4H-SiC with an amorphous La₀.₈Al₀.₂O₁.₅ overlayer; r2SCAN with hybrid band edges (remark: a learned potential made the glass); hole barrier: 1.825 eV
amorphous Al₂O₃ with a Hf₃Pt overlayer; r2SCAN with HSE06 band edges (remark: a learned potential made the glass; doubtful); hole barrier: 4.566 eV
Pd₇Se₄(010)/Bi₂Se₃(0001) stack; r2SCAN+rVV10 with HSE06 band edges (remark: this method failed a lab check: a barrier's change between two metals on one substrate); hole barrier: 0.83 eV
GaN with an amorphous Ti₀.₉Al₀.₁O₁.₁₉N₀.₅₁ overlayer; r2SCAN with hybrid band edges (remark: a learned potential made the glass); hole barrier: -0.18 eV
amorphous HfSiO₄ with an OsZr overlayer; r2SCAN with HSE06 band edges (remark: a learned potential made the glass; doubtful); hole barrier: 4.896 eV
amorphous HfO₂ with a largely disordered Ca₃Ni overlayer; r2SCAN with HSE06 band edges (remark: a learned potential made the glass; doubtful); hole barrier: 4.572 eV
crystalline Hf3MoN4 on amorphous ZrO2 with 7 O/nm² between them; r2SCAN with HSE06 band edges (remark: a learned potential made the glass; doubtful); hole barrier: 3.198 eV
4H-SiC with an amorphous Si₀.₂Hf₀.₈O₂ overlayer; r2SCAN with hybrid band edges (remark: a learned potential made the glass); hole barrier: 2.206 eV
amorphous HfSiO₄ with an IrV overlayer; r2SCAN with HSE06 band edges (remark: a learned potential made the glass; doubtful); hole barrier: 4.276 eV
1L Bi₂Se₃ on a Sc(0001) electrode; r2SCAN+rVV10 with HSE06 band edges (remark: the sheet didn't stay whole; this method failed a lab check: a barrier's change between two contacts, against spectra); hole barrier: 1.344 eV
amorphous Al₂O₃ with a MgNi overlayer; r2SCAN with HSE06 band edges (remark: a learned potential made the glass; doubtful); hole barrier: 4.974 eV
amorphous ZrO₂ with a Ru₃Nb overlayer; r2SCAN with HSE06 band edges (remark: a learned potential made the glass; doubtful); hole barrier: 3.587 eV
amorphous HfO₂ with a crystalline Zr₃MoN₄ overlayer, with 2 interfacial O atoms per nm²; r2SCAN with HSE06 band edges (remark: a learned potential made the glass; doubtful); hole barrier: 3.881 eV
Pd(111)/Ge₄As₂Te₇(0001) stack; r2SCAN+rVV10 with HSE06 band edges (remark: this method failed a lab check: a barrier's change between two metals on one substrate); hole barrier: -0.09 eV
Si(111) with an epitaxial Nd₂O₃ overlayer; r2SCAN with dielectric-dependent hybrid r2SCAN band edges (remark: this method failed its lab check; 4f levels left out); hole barrier: 2.83 eV; photoemission threshold: 3.33 eV
MoGe₂(101)/Bi₄Ge₃O₁₂(100) stack; r2SCAN+rVV10 with HSE06 band edges (remark: this method failed a lab check: a barrier's change between two metals on one substrate); hole barrier: 2.82 eV